HSE06-D3(BJ)//r²SCAN+rVV10 predicts that the reaction [C2H5O]* + Hf(NEtMe)4 → NEtMe* + [C2H5O]Hf(NEtMe)3 (Hf(NEtMe)4 = tetrakis(ethylmethylamido)hafnium) at a full inhibitor layer of ethanol (bound by EtOH + OH* → C2H5O* + H2O; 5.9 per nm²) on amorphous HfO2 surface with an OH density of 6.7 nm⁻² (supercell area of 1.19 nm²) (remark: not checked against measurements; one patch of a glass that a learned potential made) has a reaction energy to the adsorbed products, relative to the separated reactants of -0.32 eV and an energy of the separated products relative to the separated reactants of 0.37 eV.
RPBE//r²SCAN+rVV10 gives the reaction Ru(acac)3 → Ru(acac)2* + acac* (Ru(acac)3 = tris(acetylacetonato)ruthenium) on bare Ru(0001) (1.57 nm² cell) (remark: not checked against measurements) a reaction energy to the adsorbed products, relative to the separated reactants of 0.52 eV.
r²SCAN+rVV10 predicts that the reaction [C4H9S]* + Si2Cl6 → Cl* + [C4H9S]Si(SiCl3)Cl2 at a full inhibitor layer of butanethiol (bound by BuSH → C4H9S* + ½ H2; 6.1 per nm²), less one molecule per cell, on W(110) (clean surface) (supercell area of 1.48 nm²) (remark: not checked against measurements; from a constrained structure, not a true saddle; the reference layer relaxed to a lower form; the top may be a constrained point on the way into the layer) has a ΔE_TS (vs. separated reactants) of 1.19 eV.
transition-state theory on r²SCAN+rVV10 predicts that the reaction N-H* + Hf(NEtMe)4 → N-Hf(NEtMe)3* + HNEtMe (Hf(NEtMe)4 = tetrakis(ethylmethylamido)hafnium) on NH2-functionalized α-cristobalite SiO2(101) (4.9 groups nm⁻²) (supercell area 1.63 nm², p_gas = 10 Pa) (remark: this method missed its lab check on sticking probabilities; the slab has a lower form; the surface is metastable, as it has a lower form) has a lg(r_net / s⁻¹) per site, competing pathways excluded, T = 150 °C of 0.9, a lg(r_net / s⁻¹) per site, competing pathways excluded, T = 250 °C of -0.3, a lg(r_net / s⁻¹) per site, competing pathways excluded, T = 350 °C of -1.1 and a lg(r_net / s⁻¹) per site, competing pathways excluded, T = 450 °C of -1.7.
transition-state theory on rev-vdW-DF2//r²SCAN+rVV10 gives the reaction C4H10O3P* + H2 → BuPO3H2 + H* at a full inhibitor layer of butylphosphonic acid (bound by BuPO3H2 + H* → PC4H10O3* + H2; 5.1 per nm²) on Si(100)-(2×1), with one H on each dimer atom (1.18 nm² cell, gas at 10 Pa) (remark: r2SCAN+rVV10 missed its lab check on layers' densities and losses; an upper limit; from a constrained structure, not a true saddle; with estimated vibrations) a lg(r_net / s⁻¹) per site, competing pathways excluded, T = 150 °C of -27.1, a lg(r_net / s⁻¹) per site, competing pathways excluded, T = 250 °C of -21.2, a lg(r_net / s⁻¹) per site, competing pathways excluded, T = 350 °C of -17.1 and a lg(r_net / s⁻¹) per site, competing pathways excluded, T = 450 °C of -14.2.
r²SCAN+rVV10 predicts that MoO2Br2 adsorbed on a full inhibitor layer of acetic acid (bound by AcOH + OH* → C2H3O2* + H2O; 5.4 per nm²), less one molecule per cell, on amorphous Al2O3 with 7.2 OH per nm² (1.11 nm² cell) (remark: one patch of a glass that a learned potential made; the reference layer relaxed to a lower form; the slab has a lower form) has a closest approach of the molecule's Mo to any inhibitor O atom of 2.14 Å, a height of the precursor Mo atom above the topmost heavy atom of the undisturbed layer of -0.7 Å and a net molecular charge in the adsorbed state (Bader partitioning) of -0.13 e.
transition-state theory on optB88-vdW//r²SCAN+rVV10 predicts that the reaction HfI4 → HfI3* + I* at a full inhibitor layer of butylphosphonic acid (bound by BuPO3H2 → PC4H10O3* + ½ H2; 5.4 per nm²) on Cu(111) (clean surface) (supercell area 1.48 nm², p_gas = 10 Pa) (remark: not checked against measurements; a higher saddle may lie on the way; a product has no bond to the surface, and might desorb; a surface atom is drawn up, over an unknown barrier; an inhibitor lifts off the surface, over an unknown barrier; an unconfirmed saddle; includes a rearrangement of the surface; the inhibitors move aside, over an unknown barrier; the product can fall back, so it assumes a further step that takes 1 s; with estimated vibrations) has a lg(r_net / s⁻¹) per site, competing pathways excluded, T = 150 °C of -5.0, a lg(r_net / s⁻¹) per site, competing pathways excluded, T = 250 °C of -6.6 and a lg(r_net / s⁻¹) per site, competing pathways excluded, T = 350 °C of -7.7.
transition-state theory on r²SCAN+rVV10 gives (ethylcyclopentadienyl)(pyrrolyl)ruthenium adsorbed on a full inhibitor layer of bis(dimethylamino)dimethylsilane (bound by SiMe2(NMe2)2 → SiC4H12N* + C2H6N*; 1.1 per nm²), less one molecule per cell, on clean TiN(100) surface (supercell area 1.78 nm², p_gas = 10 Pa) (remark: not checked against measurements; with estimated vibrations) a log10(θ) at adsorption-desorption equilibrium for the intact molecule, 250 °C, reactions ignored of 0.0.
transition-state theory on optB88-vdW//r²SCAN+rVV10 predicts that bis(ethylcyclopentadienyl)ruthenium adsorbed on Cl/NH-terminated β-Si3N4(0001) (6.0 Cl nm⁻², 6.0 NH nm⁻²) (supercell area 1.50 nm², p_gas = 10 Pa) (remark: not checked against measurements) has a log10(θ) at adsorption-desorption equilibrium for the intact molecule, 250 °C, reactions ignored of -6.6.
transition-state theory on optB88-vdW//r²SCAN+rVV10 predicts that the reaction Ru(tmm)(CO)3 → Ru(tmm)(CO)2* + CO (Ru(tmm)(CO)3 = tricarbonyl(trimethylenemethane)ruthenium) at a full inhibitor layer of acetic acid (bound by AcOH + OH* → C2H3O2* + H2O; 4.1 per nm²) on OH-terminated a-MoO3 (4.1 OH/nm²) as a model for molybdenum native oxide (supercell area 1.46 nm², p_gas = 10 Pa) (remark: not checked against measurements; a structure isn't fully relaxed; from a constrained structure, not a true saddle; one patch of a glass that a learned potential made; the reference layer relaxed to a lower form; with estimated vibrations) has a lg(r_net / s⁻¹) per site, competing pathways excluded, T = 150 °C of -11.7, a lg(r_net / s⁻¹) per site, competing pathways excluded, T = 250 °C of -9.4 and a lg(r_net / s⁻¹) per site, competing pathways excluded, T = 350 °C of -7.8.
HSE06-D3(BJ)//r²SCAN+rVV10 gives the reaction RuEt(CO)2* + H2 → RuH(CO)2* + C2H6 on Cu2O(100) with 5.6 bridging OH per nm² (a model of copper's native oxide), carrying the product of O-H* + RuCpEt(CO)2 → O-RuEt(CO)2* + CpH (supercell area of 1.43 nm²) (remark: not checked against measurements; a higher saddle may lie on the way; the path was followed in a higher electronic state; the precursor's own reaction is doubtful) an E_a from the adsorbed state of 1.06 eV and a ΔE_TS (vs. separated reactants) of 0.99 eV.
transition-state theory on HSE06-D3(BJ)//r²SCAN+rVV10 predicts that the reaction Ru(acac)2* + H2 → RuH(acac)* + Hacac on AlN(0001), with NH2 on three in four of the top Al atoms and NH3 on the rest, carrying the product of N-H* + Ru(acac)3 → N-Ru(acac)2* + Hacac (supercell area 1.00 nm², p_gas = 10 Pa) (remark: not checked against measurements; a lower path may exist; the polar slab has an unscreened field; the precursor's own reaction is doubtful) has an Arrhenius activation energy of the surface reaction starting from the adsorbed state at 250 °C of 0.96 eV, a log k (base 10, k in s⁻¹) for the surface reaction from the adsorbed state at 250 °C of 1.1, a lg(k_rev/s⁻¹), T = 250 °C of 13.0 and a log10 of the reaction probability per impingement at T = 250 °C of -12.2.
r²SCAN+rVV10 predicts that the reaction HfCpCl3 → HfCl3* + C5H5* (HfCpCl3 = trichloro(cyclopentadienyl)hafnium) on Co(0001) (clean surface) (supercell area of 0.84 nm²) (remark: this method missed its lab check on barriers; from a constrained structure, not a true saddle) has an E_a from the adsorbed state of 1.02 eV and a ΔE_TS (vs. separated reactants) of -1.16 eV.